Within ωB97M-V//ωB97X-D3(BJ), the gas-phase dissociation SnEtCl⁻ → SnEt⁻ + Cl (remark: not checked against measurements) is found to have a 0 K dissociation energy of 4.36 eV.
the gas-phase silylation Ga(CH3)3 + SiHCl3 → Ga(SiCl3)(CH3)2 + CH4 was studied in r2SCAN-D4//ωB97X-D3(BJ) (remark: not checked against measurements), where its reaction enthalpy ΔH_r (298 K) equals -41.3 kJ/mol.
Within scalar-relativistic r2SCAN, the isolated neutral Na–Pt diatomic system (lowest-energy state found, ratio of the interatomic potential to the unscreened nuclear repulsion) (remark: not checked against measurements) is found to have a ratio of the interatomic potential to the unscreened nuclear Coulomb repulsion at 0.25 Å of 0.165, a ratio of the interatomic potential to the unscreened nuclear Coulomb repulsion at 0.3 Å of 0.127, a ratio of the interatomic potential to the unscreened nuclear Coulomb repulsion at 0.35 Å of 0.0992, a ratio of the interatomic potential to the unscreened nuclear Coulomb repulsion at 0.4 Å of 0.0792, a ratio of the interatomic potential to the unscreened nuclear Coulomb repulsion at 0.45 Å of 0.0638 and a ratio of the interatomic potential to the unscreened nuclear Coulomb repulsion at 0.5 Å of 0.0515.
Within hybrid DFT (HSE06), interstitial H2 in amorphous Ga-Zn-O (Ga:Zn = 1:1) (remark: a learned potential made the glass; not checked against measurements) is found to have a scatter (one standard deviation) among sites beside voids of the lowest single-step reaction barrier from H2 to one H on a metal atom and an OH group in charge state 0 of 0.36 eV and a σ(min. single-hop E_a) over void-adjacent sites (H2 migration, q = 0) of 0.43 eV.
Within rev-vdW-DF2, the bond-breaking step that turns adsorbed CH3NH2 into adsorbed CH2NH2 plus hydrogen adatom on Al/Ni-terminated NiAl(110) (remark: this method missed its lab check) is found to have an activation energy (E_a) relative to the adsorbed reactant state of 1.41 eV and an E_a,app (from the gas-phase reactant) of 0.33 eV.
The band of the twist of CH2 bonded to two C (one mode per cell) at the reacting site after the step O-H* + Si(nPr)Cl3 → O-Si(nPr)Cl2* + HCl on hydroxylated α-cristobalite SiO2(101) (single silanols, 4.9 OH/nm²) (1.6 nm² surface cell) was studied in r2SCAN+rVV10 (remark: not checked against measurements; the product may have lower forms), where its integrated IR absorption intensity per cell, polarised along the surface normal equals 0.0 km/mol.
Within RPBE, a substitutional palladium dopant (Pd_Ni) in nickel (remark: this method missed its lab check) is found to have a formation energy change ΔE_form for a -1.5% hydrostatic change in cell volume of 90 meV, a formation energy change ΔE_form for a +1.5% hydrostatic change in cell volume of -86 meV, a change in defect formation energy at -2% biaxial strain in the (111) plane of 181 meV, a change in defect formation energy at +2% biaxial strain in the (111) plane of -154 meV, a formation energy change ΔE_form (uniaxial stress ∥ [100], -1% strain) of 17 meV and a formation energy change ΔE_form (uniaxial stress ∥ [100], +1% strain) of -16 meV.
Within DFT (r2SCAN), a Zn atom (bonded to 4 O; 3.41 Å from the defect) at interstitial H (charge -1; as a hydroxyl; nearest metals Ga at 2.3 Å, Ga at 2.4 Å, Ga at 2.4 Å, Ga at 2.9 Å and Ga at 3.0 Å) in amorphous Ga-Zn-O with Ga:Zn = 5:1 (remark: not checked against measurements; a learned potential made the glass; metals trap two of the electrons, and in HSE06 such forms are almost never as stable as charge +1; without the cell's charged background, about 0.2 eV higher per unit of positive charge; with the core hole its sign may differ) is found to have an initial-state chemical shift of the Zn 1s binding energy from its mean in the defect-free film of -0.07 eV and a Zn 1s BE shift (initial state only, same atom, defective minus pristine) of -0.46 eV.
Within HSE06 ΔSCF on r2SCAN geometries, a Zn atom (neighbours O at 1.89, 1.99, 2.02 and 2.06 Å; nearest metal Zn at 2.90 Å) in amorphous In-Ga-Zn oxide (In:Ga:Zn = 3:1:2) (defect-free, quenched sample 1) (remark: not checked against measurements; a learned potential made the glass) is found to have a core-electron binding energy shift ΔCEBE of Zn 2p from the Zn mean in the defect-free film of 0.20 eV.
the decomposition of adsorbed Mo(NH3)(CO)5 to adsorbed Mo(NH3)(CO)4 and CO over the Mo/N-terminated (001) surface of β-Mo2N was studied in rev-vdW-DF2 (remark: an earlier saddle may be higher; the saddle is mainly another motion than the bond's breaking), where its TS Mo···O distance (bond cleavage) equals 2.74 Å, its imaginary frequency of the transition state (magnitude, rigid slab) equals 79 cm^-1, its q_Bader(ads) at the TS equals -2.50 e and its ZPE difference between transition state and initial state equals -0.02 eV.
Within ωB97X-D3(BJ), gaseous MoSCl2⁺ (doublet, cation of: dichlorosulfidomolybdenum) is found to have a harm. freq. (mode 1/6, ascending) of 84 cm^-1, a harm. freq. (mode 2/6, ascending) of 141 cm^-1, a harm. freq. (mode 3/6, ascending) of 173 cm^-1, a harm. freq. (mode 4/6, ascending) of 469 cm^-1, a harm. freq. (mode 5/6, ascending) of 520 cm^-1 and a harm. freq. (mode 6/6, ascending) of 665 cm^-1.
An O atom (bonded to 2 Ga and 1 Zn; 3.88 Å from the defect) at an O vacancy holding one H (charge +1; as H on metal; the missing O was bonded to 2 Ga and 1 Zn; nearest metals Ga at 1.7 Å, Ga at 1.8 Å, Zn at 3.4 Å, Ga at 3.9 Å and In at 3.9 Å) in amorphous InGaZnO4 of low density (5.24 g/cm³) was studied in HSE06 on r2SCAN geometries (remark: such values missed their lab check; a learned potential made the glass), where its ¹⁷O quadrupolar coupling constant C_Q equals 5.58 MHz.
Within rev-vdW-DF2//r2SCAN+rVV10, the removal of one surface atom as H2O(g) on initially bare wurtzite ZnO(10-10) slab with 4.5 adsorbed HF per nm² (1.34 nm² supercell) (remark: not checked against measurements; a rebuilt layer, which a real surface needn't reach; an upper bound) is found to have an E_rem, lowest value among the sites found, any ligands sourced from the surface of 1.50 eV.
a free-standing (-111) film of 5 cation layers cut from monoclinic (P21/c) Hf0.5Zr0.5O2 (Hf and Zr in alternate planes, with 1 HF taken up on each face per 44 Å² cell) was studied in LDA on r2SCAN+rVV10 geometries (remark: not checked against measurements), where its specific surface energy (mean of both faces, relative to the crystal and free HF at 0 K) equals 0.54 J m-2, its E_rel w.r.t. monoclinic P21/c bulk and HF(g) at 0 K equals 148.9 meV per cation and its ΔE per adsorbed HF with respect to the clean film (negative when adsorption is favored) equals -2.193 eV.
Within r2SCAN+rVV10, wurtzite Al0.83Sc0.17N alloyed with Y at 16.7% of the cation sites (relaxed lattice parameters and positions (zero stress), one Al32Sc8Y8N48 SQS, no configurational averaging) is found to have an average Bader charge per Al atom of 2.49 e, an average Bader charge per Y atom of 1.96 e, an average Bader charge per Sc atom of 1.89 e and an average Bader charge per N atom of -2.30 e.
the reaction Ru(chd)(CO)3(g) + 6 Al(CH3)3(g) → RuAl6(s) + chd(g) + 3 CO(g) + 18 CH3(g) (chd: 1,3-cyclohexadiene) was studied in ωB97M-V with measured sublimation enthalpies and rev-vdW-DF2's formation energy of the solid (remark: this method missed its lab check), where its ΔH_298K for the reaction equals 30.96 eV.
Within ωB97X-D3(BJ), gaseous VCl3I (name: trichloroiodovanadium) is found to have a Hirshfeld charge q(V) of 0.28 e, a Hirshfeld charge on each Cl atom of -0.09 e, a Hirshfeld charge q(I) of -0.01 e, a Hirshfeld spin density on V of 0.96, a Hirshfeld spin population ρ_spin of each Cl of 0.02 and a Hirshfeld spin density on I of -0.01.
the gas-phase dissociative ionization e⁻ + WO2H(OiPr) → WO2(OiPr)⁺ + H + 2 e⁻ was studied in r2SCAN-D4//ωB97X-D3(BJ) (remark: not checked against measurements), where its thermodynamic energy threshold E_thr at 0 K equals 11.83 eV.
An aluminum vacancy (V_Al) in niobium trialuminide [I4/mmm] (Al3Ti-type structure) was studied in PBEsol + transition-state theory with r2SCAN vibrations (remark: the same calculation in r2SCAN missed its lab check on diffusion in compounds), where its lg D of the migrating defect in the [001] direction (c axis), D in cm² s⁻¹, 300 °C equals -11.8.
gaseous Si(NCO)4 (name: tetrakis(isocyanato)silane) was studied in ωB97M-V//ωB97X-D3(BJ) (remark: not checked against measurements), where its vertical ionization potential equals 11.33 eV, its adiabatic ionization energy equals 10.88 eV, its adiabatic electron affinity EA_ad equals 0.50 eV and its first VDE of the corresponding monoanion equals 2.53 eV.
Within HSE06 + Boltzmann transport with a constant mean free path, MgZn2-type Os2Sc (after r2SCAN structural relaxation) (remark: the same calculation in r2SCAN missed its lab check; a component's sign depends on the scattering that is assumed; so anisotropic that a polycrystal's value can lie far from the mean) is found to have an ordinary Hall effect (OHE) coefficient in a weak a-axis magnetic field at 295 K (negative for electrons) of 1.05 ×10⁻¹⁰ m³/C, an ordinary part of the weak-field Hall coefficient at 295 K for H//c (R_H < 0 if electron-like) of -1.18 ×10⁻¹⁰ m³/C and a directionally averaged low-field Hall coefficient R_0 at T = 295 K of 0.309 ×10⁻¹⁰ m³/C.
Within r2SCAN + T-matrix and Boltzmann transport, the nitrogen interstitial (N_i) in carbon [Fd-3m] (charge state q = 0, spin S = 1/2, defect density 1×10²⁰ cm⁻³) (remark: this method missed its lab check; leaves out scattering by the defect's spin or reorientation) is found to have a drop in κ_lat at T = 300 K of 64 % and a 300 K thermal resistivity rise due to defects of 0.75 m K/kW.
Within PBE0-D3(BJ) on r2SCAN+rVV10 geometries, the reaction Si-C + HBr → Si-Br + H-C of one molecule with one Si-C bond in hydrogenated amorphous silicon carbonitride (SiCN:H) with 39% H (modelled as Si36N22C28H54) (at one 1.89 Å bond picked as typical, with the attacked Si bonded to 3 N and 1 C, and the leaving C to 2 H and 2 Si at angles of 107°, 110° and 115° to the bond) (remark: the glass is a bond-switching model; the molecule splits at another bond first) is found to have a calculated Γ-point band gap of the product supercell of 5.13 eV.
the gas-phase reaction WH6 + H2O → WH5(OH) + H2 was studied in transition-state theory on PBE0-D3(BJ) (remark: not checked against measurements; the reactants first form a complex; the barrier from the reactants' complex may be much higher), where its log10 of the effective first-order rate constant in s⁻¹ for 100 Pa of coreactant at 200 °C equals 6.5, its log10 of the effective first-order rate constant in s⁻¹ for 100 Pa of coreactant at 300 °C equals 5.9 and its log10 of the effective first-order rate constant in s⁻¹ for 100 Pa of coreactant at 400 °C equals 5.6.